{"compound": "tetragonal MnVZr2Ge2", "space_group": "P-4m2", "system": "iron substitutional on manganese (Fe(Mn)), 1 of 4 replaced", "method": "PBEsol", "remark": "doubtful", "density of states N(E) averaged over approximately EF ± 0.4 eV [states/eV per atom]": 0.692, "spin polarization P close to the Fermi level [%]": 6.63, "total spin magnetic moment of the cell [μB]": 4.545, "largest atomic spin magnetic moment [μB]": 1.940}
{"compound": "Au4Nb", "system": "(0001) thin film, approximately 12 Å thick, {111} in cubic notation", "method": "WC", "density of states N(E) averaged over approximately EF ± 0.2 eV [states/eV per atom]": 0.496}
{"compound": "hexagonal Pt2YbB(11-20)", "space_group": "P6_222", "system": "film thickness 3.6 Å", "method": "r2SCAN", "γ_surf [J/m^2]": 1.59}
{"compound": "orthorhombic ScGaIn4N6", "space_group": "Pmm2", "method": "r2SCAN", "directionally averaged hole effective mass (harmonic mean) [m_0]": 0.312, "mixing energy relative to Ga5ScN6 and In5ScN6 in the Pmm2 structure [meV atom⁻¹]": 14.16}